DFT results

1. barium strontium gold germanide BaSrAuGe in #160: hybrid DFT (HSE06) calculated band gap 0.00 eV
2. AsGaInP in #156: DFT (r2SCAN) (remark: without LO-TO splitting) highest zone-center phonon 362 cm-1
3. Be₂Cd₂S₃Se in #156: hybrid DFT (HSE06) calculated smallest direct gap 2.037 eV
4. sodium indium sulfide NaInS₂ in #5: DFT (PBEsol) calculated band gap 1.57 eV [experiment: NaInS2 (R-3m): band gap 2.3 eV]